Computed values

Within r²SCAN+rVV10, a gain peak (mostly the O-H stretch of hydrogen-bonded OH bonded to Ta) in the infrared difference spectrum (after less before, reacting groups only, field normal to the surface, 20 cm-1 line width) of the step Ta-O-H* + HfCl4 → Ta-O-HfCl3* + HCl (earlier: TaCl5 binds at O-H and loses Cl as HCl, then H2O replaces the grafted group's Cl with OH, releasing HCl (four times)) on (101)-oriented alpha-cristobalite SiO2 with 4.9 Q3 Si-OH surface sites per nm² (slab model with a cell area of 1.6 nm²) (remark: such values missed their lab check in r2SCAN+rVV10; the product may have lower forms) is found to have an ω_harm of 3437 cm-1.